DFT results

With GGA-PBE, we obtain for HfMoSi(010) [Pnma] (3.5 Å film) (remark: doubtful: it includes the strain energy of another functional's geometry) a γ_surf of 2.40 J m-2.